Simulation summary

[WC] La2Cu2Ga intermetallic (#127), (101)-oriented surface, 5.2 Å thick layer: WF = 1.77 eV
[rVV10] Zr2SnPtSe8 (zirconium tin platinum selenide) (#156), Se-site As (site 3 of 8), 1 in every 32 substituted: ΔE_sub = 1.68 eV
[DFT-PBEsol] Hf3B2Bi (#194), neutral Hf-site vacancy (6-fold site), 36-site supercell: density of states within about 0.4 eV of the Fermi energy = 0.472 states/eV per atom
[BLYP] MgAg2SnTe4 (magnesium silver tin telluride) (#82), Ag-site Cu (site 2 of 2), 1 in every 8 substituted: calculated energy gap between occupied and unoccupied states = 0.196 eV
[DFT-r2SCAN] Rh5Pt3 intermetallic (#123), (110)-oriented surface, 9.6 Å thick layer: average nearest-neighbor distance ⟨dNN⟩ = 2.645 Å, geometric slab thickness excluding atomic radii = 7.631 Å, shortest nearest-neighbor distance = 2.591 Å
[DFT-PBEsol] NbSiSb (P4/nmm), (101) surface, 9.9 Å film: WF = 4.76 eV
[DFT-PBEsol] In3Al6B2C (#12): θD from the mean sound velocity = 336.8 K
[DFT (LDA)] ordered Cd0.25Zn0.5Hg0.25S0.25Te0.75 (#38): formation energy = -0.30 eV per atom
[DFT-PBEsol] NbSn2S6 (niobium tin sulfide), atomically thin sheet: WF = 6.09 eV
[HISS] Ga5Al2As6Sb (#160), neutral interstitial Sb, 42-site supercell: calculated energy gap between occupied and unoccupied states = 0.000 eV
[GW (G0W0 from HSE06)] ordered Mg0.5Zn0.5SiP2 (#82): calculated maximum bandgap in the neighbourhood of the Fermi energy = 2.181 eV, calculated energy gap between occupied and unoccupied states = 2.181 eV
[HSE12] (100) Y5SiSe5 surface (#12), 12.1 Å thick layer (remark: doubtful: it includes the strain energy of another functional's geometry): surface energy γ = 1.25 J/m²
[DFT-r2SCAN] ordered Hf0.5Zr1.5Pd (#99): density of states within about 0.2 eV of the Fermi energy = 0.658 states/eV per atom
[DFT-r2SCAN] δ-WN: density of states within about 0.4 eV of the Fermi energy = 0.504 states/eV per atom
[optPBE-vdW] La4SnSbSe2 (#10), neutral Sb on the Se site (site 2 of 2), 32-site supercell: density of states within about 0.4 eV of the Fermi energy = 0.362 states/eV per atom
[PBEsol+DMFT] TaNbCu3Al3 intermetallic (#99): maximum long-time d-shell magnetic moment in the paramagnetic phase = 0.248 Bohr magnetons, max. instantaneous d moment = 1.811 Bohr magnetons
[DFT-HSE06] Mg2HgZnS4 (I-42m): calculated maximum bandgap in the neighbourhood of the Fermi energy = 2.869 eV, calculated energy gap between occupied and unoccupied states = 2.869 eV
[SOGGA] Nb4Ni (Fmmm), (010) surface, 6.4 Å film: calculated energy band gap = 0.00 eV
[DFT-r2SCAN] BeZnSnGeP4 (I-4): speed of sound (shear waves, polycrystal) = 3.663 km s⁻¹, θD from the mean sound velocity = 445.2 K
[DFT (LDA)] Zr2TiSn2Se10 (zirconium titanium tin selenide) (#156), neutral Zr on the Sn site (site 1 of 2), 45-site supercell: calculated energy gap between occupied and unoccupied states = 0.000 eV
[DFT-PBEsol] Mg8Ga intermetallic (#139): atomic volume = 21.5 A^3/atom
[DFT-r2SCAN] V2GaC (vanadium gallium carbide) (#166), (11-20)-oriented surface, 8.7 Å thick layer: average nearest-neighbor distance ⟨dNN⟩ = 2.142 Å, geometric slab thickness excluding atomic radii = 7.519 Å, shortest nearest-neighbor distance = 1.919 Å
[rVV10] CaPb2O2Cl2 (#12): lowest q = 0 optical phonon frequency ν_opt (minus sign if imaginary) = 52.39 cm⁻¹
[DFT-r2SCAN] Ti3Nb3Ge2Si (#157), neutral Ti-site vacancy, 27-site supercell: density of states within about 0.4 eV of the Fermi energy = 0.431 states/eV per atom
[SevenNet-0 (machine-learned potential)] MnRh3Ga2 intermetallic (#164): bulk modulus = 178 GPa
[HSEsol] HPbOI, O-site P in a sheet, dopant: P, 16.7%: calculated energy gap between occupied and unoccupied states = 0.000 eV
[PBEsol+DMFT] CoCr2SSe3 (#1): maximum long-time d-shell magnetic moment in the paramagnetic phase = 2.696 Bohr magnetons, max. instantaneous d moment = 3.078 Bohr magnetons
[DFT-HSE06] TiNb2Ga2 (P4/mbm), Zr substituting for Ti, 1 in 6: density of states within about 0.4 eV of the Fermi energy = 0.549 states/eV per atom
[r2SCAN+SOC] Rh4Pt5Zn (P4/mmm), (110) surface, 3.9 Å film: calculated energy band gap = 0.00 eV
[PBEsol+DMFT] MnCo3B2 (manganese cobalt boride) (#42): maximum long-time d-shell magnetic moment in the paramagnetic phase = 2.284 Bohr magnetons, max. instantaneous d moment = 2.818 Bohr magnetons
[PBEsol+DMFT] MnZn intermetallic (#123): maximum long-time d-shell magnetic moment in the paramagnetic phase = 3.251 Bohr magnetons, max. instantaneous d moment = 3.435 Bohr magnetons
[DFT-r2SCAN] PdSnSe3 (palladium tin selenide), atomically thin sheet: unit-cell parameter a = 3.831 Å, length of lattice vector b = 6.604 Å, z_max − z_min of the atomic positions = 6.362 Å